Calculated properties

## GdTi4C2O4 (Cmc2_1)
r2SCAN results
volume: 10.7 Å³ per atom

## VCr2B4 (Immm), without spin polarization
r2SCAN results
volume: 8.0 Å³ per atom

## Rh2SnTe (P2_1/c)
r²SCAN+rVV10 results
volume: 19.1 Å³ per atom

## Sc5Ti4N7 (R-3m)
r2SCAN results
volume: 11.8 Å³ per atom

## NiIn5V6O24 (P-1)
r²SCAN+U results
volume: 13.1 Å³ per atom

## DyRuSi2 (Pbcm)
r2SCAN results
volume: 17.5 Å³ per atom

## NiPdSi2 (P2_1/m)
r2SCAN results
volume: 13.4 Å³ per atom

## CaWMo2S4 (P-1)
r²SCAN+rVV10 results
volume: 19.0 Å³ per atom

## Mg3(AsO4)2 (P2_1/c)
r2SCAN results
volume: 13.2 Å³ per atom

## Sc7Ta8N16 (R-3m)
r2SCAN results
volume: 10.7 Å³ per atom

## Hg2Mo3I8 (P-1)
r²SCAN+rVV10 results
volume: 35.5 Å³ per atom

## TaCoB3 (Cmcm)
r2SCAN results
volume: 8.6 Å³ per atom

## Mg4HfPd4Al (Cmmm)
r2SCAN results
volume: 16.9 Å³ per atom

## Ge7OsSi8S32 (P-4)
r²SCANh results
volume: 23.2 Å³ per atom

## K3TlNbO3F3 (Aem2)
r²SCAN+rVV10 results
volume: 16.9 Å³ per atom

## TaIrCuGa (F-43m)
r2SCAN results
volume: 14.6 Å³ per atom

## LiNb2S4 (R-3m)
optB86b-vdW results
volume: 17.3 Å³ per atom

## TaCoB (Pnma)
r2SCAN results
volume: 10.8 Å³ per atom

## TiW4C5 (R-3m)
r2SCAN results
volume: 10.3 Å³ per atom

## HfZr3C3 (Pm-3m)
r2SCAN results
volume: 14.6 Å³ per atom

## MgZn2Be3S6 (Pc)
r2SCAN results
volume: 17.3 Å³ per atom

## Hg2Zn3Sn5P10 (Fdd2)
r²SCAN+rVV10 results
volume: 23.4 Å³ per atom

## Cd2ScTaO6 (P2_1/c)
r2SCAN results
volume: 12.0 Å³ per atom

## Na2GaAlSe4 (I-42m)
HSEsol results
volume: 22.3 Å³ per atom

## KSn2Ge3 (Cmcm)
r2SCAN results
volume: 27.8 Å³ per atom

## beta-V2O(PO4) (I4_1/amd)
r2SCAN results
volume: 11.2 Å³ per atom

## MgZn3O4 (Pmn21)
r²SCAN+rVV10 results
volume: 11.7 Å³ per atom

## GdCd7Zn8AsTe7Se8 (Cm)
r²SCAN+rVV10 results
volume: 28.1 Å³ per atom

## Ba8Zr3Sb4O24 (Pm-3m)
r2SCAN results
volume: 14.6 Å³ per atom

## GeTa2O6 (P-1)
r²SCAN+rVV10 results
volume: 12.7 Å³ per atom

## Cs3K(SO4)Te (P2_1/m)
HSE06 results
volume: 28.6 Å³ per atom

## In31Bi29O (Cm)
r²SCAN+rVV10 results
volume: 30.2 Å³ per atom